First-principles data

With MACE-MPA-0 (machine-learned potential), we obtain for As substituting for S (site 1 of 2) in Cu2CdSiS3Te (Cm) (1 in 12) a ΔE_sub of 1.15 eV.